Simulation summary

Formula; Functional; Nearest surface Ru distance from adsorbate C [Å]; Nearest surface Ru distance from adsorbate H [Å]; r_max(C–C), adsorbate-internal bonds [Å]; Intramolecular C–H bond length of the adsorbed species [Å]
cyclo[C(CH(CH3)2)CH2CH2C(CH3)CHCH] adsorbed on Ru(0001); rev-vdW-DF2; 2.16; 1.91; 1.54; 1.15